At the DFT-PBE level, a sheet of WSSe (two layers, parallel, S over W) (remark: doubtful) shows an E_vac − E_CBM of 3.22 eV. At the PBE+D3(BJ) level, a sheet of CdCl2 (two layers, parallel, Cl over Cd) shows an E_vac − E_CBM of 4.23 eV.